* Hf0.5Zr0.5O2/SiO2 bilayer on (001) silicon, Hf atom (bonded to 6 O at 2.00 to 2.13 Å; 3.8 Å into the amorphous Hf0.5Zr0.5O2 from the SiO2/Hf0.5Zr0.5O2 interface nearest the channel's lower face) in a stack: PBEsol ΔSCF on HSE06 geometries (remark: atoms' shifts narrowly missed their lab check; one small model of the interface; a final state kept from drawing electrons into an empty level; the frozen core made Hf's shifts 21% too large in test molecules) Hf 4f chemical shift from the average binding energy in the bulk-like region of the amorphous Hf0.5Zr0.5O2 -0.31 eV, initial-state (IS) term of the Hf 4f core-level shift (CLS) with the mean line inside the amorphous Hf0.5Zr0.5O2 taken as zero -0.36 eV, final-state part of the Hf 4f CLS (vs. a-Hf0.5Zr0.5O2 interior mean) 0.05 eV
* Pca2_1 HfO2 (110) slab in vacuum (5 cation layers), polar axis along c, clean surfaces: HSE06 on r2SCAN+rVV10 geometries (remark: not checked against measurements; the k-mesh can miss a band edge) E_EA from the bulk CB edge on the high-vacuum-level side of the film 0.85 eV, electron affinity (EA) based on the bulk conduction band edge, on the side where the vacuum level is lower 0.75 eV